C5Hf4Ta2 in C2/m, no. 12, single oxygen impurity atom by r2SCAN -> heat of solution of O on C's site -4.52 eV, heat of solution of O on C's site at saturation 1.29 eV, change of volume by one atom of O on C's site -0.9 Å³
C3RaSi in P6/mmm, no. 191, single oxygen impurity atom by r2SCAN -> heat of solution of O on C's site 2.40 eV, heat of solution of O on C's site at saturation 7.70 eV, change of volume by one atom of O on C's site 1.8 Å³
MAX-phase CGaSc2, single oxygen impurity atom by r2SCAN -> heat of solution of O on C's site -6.30 eV, heat of solution of O on C's site at saturation -0.13 eV, change of volume by one atom of O on C's site -9.6 Å³